Simulation summary

crystal; symmetry; case; method; result
Al2Te3; P-3m1; +2.4% uniaxial strain along [11-20]; DFT (LDA); density of states within about 0.2 eV of the Fermi level 0.337 states/eV per atom
SnBiSbTe4; -; sheet, +1% biaxial strain in its plane; HSE06@PBE; theoretical band gap 0.84 eV